DFT results

| compound | space group | method | E_onset (direct absorption, α = 1/μm) [eV] | calculated absorption onset energy minus bandgap [eV] | E_onset (direct absorption, α = 10/μm) [eV] | coefficient of direct absorption for 589 nm light [per μm] | photovoltaic efficiency limit of a 0.5 μm film from direct optical transitions [%] |
|---|---|---|---|---|---|---|---|
| Cd3UO6 | R-3 | r²SCAN shifted to the HSE06 gap | 3.79 | 0.15 | 4.48 | 0.00 | 0.4 |
| RbKHfS3 | C2/c | r²SCAN+rVV10 shifted to the HSE06 gap | 3.40 | 0.24 | 3.59 | 0.00 | 1.6 |
| CeY3(BO3)4 | R32 | r²SCAN+U shifted to the HSE06 gap | 6.61 | 1.84 | 8.74 | 0.00 | 0.0 |
| Ba5Ta2O9Cl2 | P63/mmc | r²SCAN shifted to the HSE06 gap | 5.71 | 0.72 | 6.13 | 0.00 | 0.0 |
| Li2PbVCl6 | R3 | r²SCAN+U shifted to the HSE06 gap | 3.90 | 0.13 | 4.33 | 0.00 | 0.1 |
| Cs2Pb2Ti2O7 | P-3m1 | r²SCAN shifted to the HSE06 gap with spin–orbit coupling | 4.38 | 0.15 | 4.59 | 0.00 | 0.0 |
| K(IF5)2(HF2) | I4/mcm | r²SCAN shifted to the HSE06 gap | 6.52 | 0.08 | 6.69 | 0.00 | 0.0 |
| RbCrSbCl6 | C2 | r²SCAN+U+rVV10 shifted to the HSE06 gap | 3.41 | 0.03 | 5.04 | 0.00 | 0.4 |
| C5H8N2O | P-1 | r²SCAN+rVV10 shifted to the HSE06 gap | 6.64 | 0.14 | 7.10 | 0.00 | 0.0 |
| (H3O)2H2P2O6 | Pccn | r²SCAN+rVV10 shifted to the HSE06 gap | 7.85 | 0.40 | 7.90 | 0.00 | 0.0 |
| (NH4)4(HTeOF3)(HTeSO5F3)(SO4) | P1 | r²SCAN+rVV10 shifted to the HSE06 gap | 6.15 | 0.00 | 6.21 | 0.00 | 0.0 |
| KGd(CO3)2 | C2/c | r²SCAN shifted to the HSE06 gap | 6.23 | 0.09 | 7.45 | 0.00 | 0.0 |